Calculated properties

With optB88-vdW//rev-vdW-DF2, we obtain for the reaction Ru(C6H6)(chd)* → Ru(cyclo[CCHCHCHCHCH])(chd)* + H* on Ru(0001) precovered with 5.0 O per nm² (1.59 nm² cell, chd: 1,3-cyclohexadiene) (remark: the same calculation in rev-vdW-DF2 missed its lab check on clean surfaces' barriers) an activation energy (E<sub>a</sub>) relative to the adsorbed reactant state of 0.58 eV and a transition-state destabilization relative to the clean surface, both energies referenced to the gas (positive = less stable) of -0.04 eV.

With rev-vdW-DF2, we obtain for the reaction Mo((CH3)3CN)(N(CH3)2)2* → Mo(N(CH3)2)2* + (CH3)3CN* on Mo(111) (remark: this method missed its lab check) an activation energy (E<sub>a</sub>) relative to the adsorbed reactant state of 0.37 eV.